Formula	Space group	System	Method	Remark	Isotropic HFCC for ¹³C [MHz]	Anisotropic ¹³C HFC A_aniso (A∥ = A_iso + 2A_aniso) [MHz]	∫(ρ↑ − ρ↓) dV over the atom's Voronoi cell [electrons]
cubic diamond (C)	-	single vacancy next to a substitutional aluminum dopant (V_C–Al_C), charge 0, spin 1/2, about Cs symmetry, nucleus: C with 4 C at 1.54 to 1.56 Å, 2.46 Å from the atom with the most spin	PBEsol on HSE06 geometries	-	10.0	2.47	0.018
3C-SiC	F-43m	Fe on Si's site, 3C polytype, charge 0, spin 2, about C3v symmetry, nucleus: C with 3 Si at 1.88 to 1.90 Å and 1 Fe at 1.99 Å, 1.99 Å from the atom with the most spin	PBEsol on HSE06 geometries	may be spin-contaminated	-4.23	-0.85	0.012